DFT results

Formula & Case & Functional & Remark & Result \\
\hline
bare tetragonal SrTiO3(001), TiO2-ended & ordered monolayer of the sulfonic acid C6H6O3S (R-SO3H → RSO3* + H*, R = phenyl, H* on a surface anion), Γ = 2.2 molecules nm⁻², 2/cell & r2SCAN+rVV10 on rev-vdW-DF2 geometries & not checked against measurements & per-molecule reaction energy ΔE_r (from the uncoated surface and gaseous reactant, ΔE_r < 0 favorable) -3.28 eV \\
clean Ru(0001) single-crystal surface & ordered monolayer of the amine C10H6F17N (R-NH2 → RNH2*, R = 1H,1H,2H,2H-perfluorodecyl), Γ = 3.17 molecules nm⁻², 2/cell & r2SCAN+rVV10 on rev-vdW-DF2 geometries & not checked against measurements & per-molecule reaction energy ΔE_r (from the uncoated surface and gaseous reactant, ΔE_r < 0 favorable) -2.11 eV; work function Φ of the uncoated substrate 5.18 eV \\
Si(111), with one OH on each top Si atom & ordered monolayer of the silanetriol C4H12O3Si (O-H* + R-Si(OH)3 → O-Si(OH)2R* + H2O, R = butyl), Γ = 3.91 molecules nm⁻², 2/cell & rev-vdW-DF2 & not checked against measurements; the silanes aren't cross-linked & per-molecule reaction energy ΔE_r (from the uncoated surface and gaseous reactant, ΔE_r < 0 favorable) -1.18 eV; SAM formation energy per area vs the unfunctionalized surface and gas-phase precursor (favorable when negative) -4.6 eV/nm² \\
bare CoSi2(111), ending in a Si-Co-Si trilayer & ordered monolayer of the phosphonic acid C18H39O3P (R-PO(OH)2 → RPO3H* + ½ H2, R = octadecyl), Γ = 3.28 molecules nm⁻², 2/cell & BEEF-vdW on rev-vdW-DF2 geometries & not checked against measurements & per-molecule reaction energy ΔE_r (from the uncoated surface and gaseous reactant, ΔE_r < 0 favorable) -2.82 eV; work function Φ of the uncoated substrate 5.37 eV \\
uncovered (0001) surface of the hexagonal phase of La2O3 & ordered monolayer of the sulfonic acid C8H18O3S (R-SO3H → RSO3* + H*, R = octyl, H* on a surface anion), Γ = 3.74 molecules nm⁻², 2/cell & r2SCAN+rVV10 on rev-vdW-DF2 geometries & not checked against measurements; includes a rearrangement of the surface & per-molecule reaction energy ΔE_r (from the uncoated surface and gaseous reactant, ΔE_r < 0 favorable) -3.44 eV \\
anatase-type TiO2 with a clean exposed (101) plane & ordered monolayer of the alcohol C10H5F17O (R-OH → RO* + H*, R = 1H,1H,2H,2H-perfluorodecyl, H* on a surface anion), Γ = 3.45 molecules nm⁻², 2/cell & rev-vdW-DF2 & not checked against measurements; protons moved, so the layer isn't quite the equation's product & per-molecule reaction energy ΔE_r (from the uncoated surface and gaseous reactant, ΔE_r < 0 favorable) -1.61 eV; SAM formation energy per area vs the unfunctionalized surface and gas-phase precursor (favorable when negative) -5.6 eV/nm² \\
OH-terminated α-Al2O3(0001) with a bridging OH density of 15.3 nm⁻² & ordered monolayer of the aminosilane C15H35NOSi (O-H* + R-SiMe2(NMe2) → O-SiMe2R* + HNMe2, R = 11-hydroxyundecyl), Γ = 3.41 molecules nm⁻², 2/cell & optB88-vdW on rev-vdW-DF2 geometries & not checked against measurements & per-molecule reaction energy ΔE_r (from the uncoated surface and gaseous reactant, ΔE_r < 0 favorable) -0.72 eV \\
bare Re(0001) & ordered monolayer of the carboxylic acid C13H26O2 (R-COOH → RCOO* + ½ H2, R = dodecyl), 5.08 molecules per nm², 1 per cell & BEEF-vdW on rev-vdW-DF2 geometries & not checked against measurements & per-molecule reaction energy ΔE_r (from the uncoated surface and gaseous reactant, ΔE_r < 0 favorable) -1.70 eV; work function Φ of the uncoated substrate 5.23 eV \\
uncoated NiAl(110) substrate & ordered monolayer of the carboxylic acid C19H38O2 (R-COOH → RCOO* + ½ H2, R = octadecyl), Γ = 3.46 molecules nm⁻², 2/cell & rev-vdW-DF2 & not checked against measurements & per-molecule reaction energy ΔE_r (from the uncoated surface and gaseous reactant, ΔE_r < 0 favorable) -2.94 eV; SAM formation energy per area vs the unfunctionalized surface and gas-phase precursor (favorable when negative) -10.2 eV/nm²; work function Φ of the uncoated substrate 4.89 eV \\
bare Cu(100) & ordered monolayer of the thiol C6HF5S (R-SH → RS* + ½ H2, R = pentafluorophenyl), 3.94 molecules per nm², 2 per cell & rev-vdW-DF2 & not checked against measurements; without the metal adatoms that real thiolates bind & per-molecule reaction energy ΔE_r (from the uncoated surface and gaseous reactant, ΔE_r < 0 favorable) -1.78 eV; SAM formation energy per area vs the unfunctionalized surface and gas-phase precursor (favorable when negative) -7.0 eV/nm² \\
bare AlN(10-10) & ordered monolayer of the thiol C6H6S (R-SH → RS* + H*, R = phenyl, H* on a surface anion), 4.32 molecules per nm², 2 per cell & BEEF-vdW on rev-vdW-DF2 geometries & not checked against measurements & per-molecule reaction energy ΔE_r (from the uncoated surface and gaseous reactant, ΔE_r < 0 favorable) -2.85 eV \\
ZrO2(-111) (monoclinic, clean surface) & ordered monolayer of the carboxylic acid C12H22O2 (R-COOH → RCOO* + H*, R = undec-10-enyl, H* on a surface anion), Γ = 4.51 molecules nm⁻², 2/cell & BEEF-vdW on rev-vdW-DF2 geometries & not checked against measurements & per-molecule reaction energy ΔE_r (from the uncoated surface and gaseous reactant, ΔE_r < 0 favorable) -2.01 eV \\
clean Al(111) single-crystal surface & ordered monolayer of the alcohol C10H5F17O (R-OH → RO* + ½ H2, R = 1H,1H,2H,2H-perfluorodecyl), Γ = 2.9 molecules nm⁻², 1/cell & optB88-vdW on rev-vdW-DF2 geometries & not checked against measurements; a thicker slab binds a little more weakly & per-molecule reaction energy ΔE_r (from the uncoated surface and gaseous reactant, ΔE_r < 0 favorable) -2.30 eV \\
bare SnO2(110) in the rutile structure & ordered monolayer of the amine C12H27N (R-NH2 → RNH2*, R = dodecyl), Γ = 4.66 molecules nm⁻², 2/cell & optB88-vdW on rev-vdW-DF2 geometries & not checked against measurements; sensitive to the slab's thickness; not every molecule is bonded to the surface & per-molecule reaction energy ΔE_r (from the uncoated surface and gaseous reactant, ΔE_r < 0 favorable) -2.69 eV \\
α-quartz SiO2(0001) with a surface concentration of geminal silanols of 9.7 × 10¹⁴ cm⁻² & ordered monolayer of the aminosilane C11H19NSi (O-H* + R-SiMe2(NMe2) → O-SiMe2R* + HNMe2, R = benzyl), Γ = 1.95 molecules nm⁻², 2/cell & BEEF-vdW on rev-vdW-DF2 geometries & not checked against measurements & per-molecule reaction energy ΔE_r (from the uncoated surface and gaseous reactant, ΔE_r < 0 favorable) -0.85 eV \\
bare Ag(111) & ordered monolayer of the sulfonic acid C8H18O3S (R-SO3H → RSO3* + ½ H2, R = octyl), 3.47 molecules per nm², 1 per cell & rev-vdW-DF2 & not checked against measurements & per-molecule reaction energy ΔE_r (from the uncoated surface and gaseous reactant, ΔE_r < 0 favorable) -1.33 eV; SAM formation energy per area vs the unfunctionalized surface and gas-phase precursor (favorable when negative) -4.6 eV/nm²; work function Φ of the uncoated substrate 4.81 eV \\
HfO2(001) (monoclinic, clean surface) & ordered monolayer of the carboxylic acid C7HF5O2 (R-COOH → RCOO* + H*, R = pentafluorophenyl, H* on a surface anion), Γ = 2.53 molecules nm⁻², 2/cell & r2SCAN+rVV10 on rev-vdW-DF2 geometries & not checked against measurements; the surface may rebuild to a lower form; includes a rearrangement of the surface & per-molecule reaction energy ΔE_r (from the uncoated surface and gaseous reactant, ΔE_r < 0 favorable) -3.48 eV \\
clean Ta(110) single-crystal surface & ordered monolayer of the alkyne C14H26 (R-C≡CH → RCC* + ½ H2, R = dodecyl), Γ = 4.35 molecules nm⁻², 1/cell & rev-vdW-DF2 & not checked against measurements & per-molecule reaction energy ΔE_r (from the uncoated surface and gaseous reactant, ΔE_r < 0 favorable) -4.86 eV; SAM formation energy per area vs the unfunctionalized surface and gas-phase precursor (favorable when negative) -21.1 eV/nm²; work function Φ of the uncoated substrate 4.98 eV \\
clean Co(0001) single-crystal surface & ordered monolayer of the phosphonic acid C6H6F9O3P (R-PO(OH)2 → RPO3H* + ½ H2, R = 1H,1H,2H,2H-perfluorohexyl), Γ = 3.17 molecules nm⁻², 1/cell & BEEF-vdW on rev-vdW-DF2 geometries & not checked against measurements & per-molecule reaction energy ΔE_r (from the uncoated surface and gaseous reactant, ΔE_r < 0 favorable) -1.67 eV; work function Φ of the uncoated substrate 5.14 eV \\
bare w-ZnO(10-10) & ordered monolayer of the thiol C11H22S (R-SH → RS* + H*, R = undec-10-enyl, H* on a surface anion), Γ = 3.98 molecules nm⁻², 2/cell & rev-vdW-DF2 & not checked against measurements & per-molecule reaction energy ΔE_r (from the uncoated surface and gaseous reactant, ΔE_r < 0 favorable) -2.63 eV; SAM formation energy per area vs the unfunctionalized surface and gas-phase precursor (favorable when negative) -10.5 eV/nm² \\
clean β-Ga2O3 (010) surface & ordered monolayer of the sulfonic acid C12H26O3S (R-SO3H → RSO3* + H*, R = dodecyl, H* on a surface anion), Γ = 4.37 molecules nm⁻², 3/cell & rev-vdW-DF2 & not checked against measurements; the uncoated surface has a lower, rebuilt form & per-molecule reaction energy ΔE_r (from the uncoated surface and gaseous reactant, ΔE_r < 0 favorable) -3.59 eV; SAM formation energy per area vs the unfunctionalized surface and gas-phase precursor (favorable when negative) -15.7 eV/nm² \\
clean Pd(111) single-crystal surface & ordered monolayer of the amine C10H6F17N (R-NH2 → RNH2*, R = 1H,1H,2H,2H-perfluorodecyl), Γ = 3.81 molecules nm⁻², 1/cell & BEEF-vdW on rev-vdW-DF2 geometries & not checked against measurements; r2SCAN+rVV10's magnetism here may be an artefact & per-molecule reaction energy ΔE_r (from the uncoated surface and gaseous reactant, ΔE_r < 0 favorable) -1.34 eV; work function Φ of the uncoated substrate 5.48 eV \\
clean W(110) single-crystal surface & ordered monolayer of the carboxylic acid C7HF5O2 (R-COOH → RCOO* + ½ H2, R = pentafluorophenyl), Γ = 4.04 molecules nm⁻², 2/cell & r2SCAN+rVV10 on rev-vdW-DF2 geometries & not checked against measurements & per-molecule reaction energy ΔE_r (from the uncoated surface and gaseous reactant, ΔE_r < 0 favorable) -2.88 eV; work function Φ of the uncoated substrate 5.01 eV \\
clean Au(111) single-crystal surface & ordered monolayer of the phosphonic acid C10H6F17O3P (R-PO(OH)2 → RPO3* + H2, R = 1H,1H,2H,2H-perfluorodecyl), Γ = 2.75 molecules nm⁻², 1/cell & r2SCAN+rVV10 on rev-vdW-DF2 geometries & not checked against measurements; without the herringbone reconstruction & per-molecule reaction energy ΔE_r (from the uncoated surface and gaseous reactant, ΔE_r < 0 favorable) 0.26 eV; work function Φ of the uncoated substrate 5.28 eV \\
clean Ni(111) single-crystal surface & ordered monolayer of the alkyne C10H18 (R-C≡CH → RCC* + ½ H2, R = octyl), Γ = 5.5 molecules nm⁻², 2/cell & rev-vdW-DF2 & not checked against measurements & per-molecule reaction energy ΔE_r (from the uncoated surface and gaseous reactant, ΔE_r < 0 favorable) -2.42 eV; SAM formation energy per area vs the unfunctionalized surface and gas-phase precursor (favorable when negative) -13.3 eV/nm²; work function Φ of the uncoated substrate 5.38 eV \\
bare MgO(100) & ordered monolayer of the phosphonic acid C4H11O3P (R-PO(OH)2 → RPO3H* + H*, R = butyl, H* on a surface anion), 3.79 molecules per nm², 1 per cell & optB88-vdW on rev-vdW-DF2 geometries & not checked against measurements & per-molecule reaction energy ΔE_r (from the uncoated surface and gaseous reactant, ΔE_r < 0 favorable) -2.71 eV \\
bare WC(0001), ending in W & ordered monolayer of the amine C12H27N (R-NH2 → RNH2*, R = dodecyl), 3.9 molecules per nm², 2 per cell & BEEF-vdW on rev-vdW-DF2 geometries & not checked against measurements & per-molecule reaction energy ΔE_r (from the uncoated surface and gaseous reactant, ΔE_r < 0 favorable) -1.49 eV; work function Φ of the uncoated substrate 5.11 eV \\
4H-SiC(0001) with one OH on every top-layer Si atom & ordered monolayer of the aminosilane C15H35NSi (O-H* + R-SiMe2(NMe2) → O-SiMe2R* + HNMe2, R = undecyl), Γ = 2.04 molecules nm⁻², 1/cell & rev-vdW-DF2 & not checked against measurements; on the hexagonally stacked one of this polytype's two terraces & per-molecule reaction energy ΔE_r (from the uncoated surface and gaseous reactant, ΔE_r < 0 favorable) -0.99 eV; SAM formation energy per area vs the unfunctionalized surface and gas-phase precursor (favorable when negative) -2.0 eV/nm² \\
bare θ-TaN(0001), ending in Ta & ordered monolayer of the thiol C18H38S (R-SH → RS* + ½ H2, R = octadecyl), 4.48 molecules per nm², 1 per cell & BEEF-vdW on rev-vdW-DF2 geometries & not checked against measurements; the uncoated surface has a lower, rebuilt form & per-molecule reaction energy ΔE_r (from the uncoated surface and gaseous reactant, ΔE_r < 0 favorable) -3.59 eV \\
clean Rh(111) single-crystal surface & ordered monolayer of the amine C6H7N (R-NH2 → RNH2*, R = phenyl), Γ = 3.22 molecules nm⁻², 1/cell & rev-vdW-DF2 & not checked against measurements & per-molecule reaction energy ΔE_r (from the uncoated surface and gaseous reactant, ΔE_r < 0 favorable) -1.31 eV; SAM formation energy per area vs the unfunctionalized surface and gas-phase precursor (favorable when negative) -4.2 eV/nm²; work function Φ of the uncoated substrate 5.46 eV \\
bare GeO2(110) in the rutile structure & ordered monolayer of the carboxylic acid C19H38O2 (R-COOH → RCOO* + H*, R = octadecyl, H* on a surface anion), Γ = 3.74 molecules nm⁻², 2/cell & BEEF-vdW on rev-vdW-DF2 geometries & not checked against measurements; sensitive to the slab's thickness & per-molecule reaction energy ΔE_r (from the uncoated surface and gaseous reactant, ΔE_r < 0 favorable) -2.75 eV \\
uncoated RuO2(110) substrate & ordered monolayer of the thiol C18H38S (R-SH → RS* + H*, R = octadecyl, H* on a surface anion), Γ = 3.4 molecules nm⁻², 2/cell & rev-vdW-DF2 & not checked against measurements; r2SCAN+rVV10's magnetism here may be an artefact; without spin, though the layer may be magnetic & per-molecule reaction energy ΔE_r (from the uncoated surface and gaseous reactant, ΔE_r < 0 favorable) -3.48 eV; SAM formation energy per area vs the unfunctionalized surface and gas-phase precursor (favorable when negative) -11.8 eV/nm² \\